LuSc3Ga2Al2O12 (space group R3) (+2.4% uniaxial strain along [0001], other dimensions held) was studied in SevenNet-0 (machine-learned potential), where its energy relative to the unstrained cell equals 4.254 meV/atom and its uniaxial stress, positive in tension equals 5.278 GPa.

Within CHGNet 0.3.0 (machine-learned potential), YSc2N3 (space group I4/mmm) (-0.75% (110) biaxial strain) is found to have an energy relative to the unstrained cell of 1.386 meV/atom and a mean in-plane stress, positive in tension of -2.181 GPa.

Within rigid-ion Morse (force field), Zr3TiO8 (space group I-42m) (+2% (001) biaxial strain) is found to have an energy relative to the unstrained cell of 16.57 meV/atom and a mean in-plane stress, positive in tension of 11.40 GPa.

Within DFT (LDA), marcasite FeS2 (space group Pnnm) (-1.5% biaxial strain in the (001) plane) is found to have an energy relative to the unstrained cell of 8.151 meV/atom and a mean in-plane stress, positive in tension of -6.599 GPa.

galena (lead(II) sulfide) (space group Fm-3m) (+1.5% (001) biaxial strain) was studied in DFT (PBE), where its energy relative to the unstrained cell equals 4.612 meV/atom and its mean in-plane stress, positive in tension equals 1.843 GPa.

Within DFT (PBEsol), ilmenite sodium bismuthate(V) (space group R-3) (shear strain of +1.8% between the [11-20] and [1-100] directions) is found to have an energy relative to the unstrained cell of 0.562 meV/atom and a shear stress of 0.688 GPa.

Within DFT (PBEsol), MoWO6 (space group P4mm) (uniaxial strain ε = +3% along [100]) is found to have an energy relative to the unstrained cell of 8.096 meV/atom and a uniaxial stress, positive in tension of 6.392 GPa.

MoSSe (space group P-6m2) (-1% uniaxial strain along [0001]) was studied in GFN1-xTB (tight binding) (remark: doubtful: it relaxed to a cell whose proportions differ from the given one's by over 8%), where its energy relative to the unstrained cell equals 0.441 meV/atom and its uniaxial stress, positive in tension equals -0.802 GPa.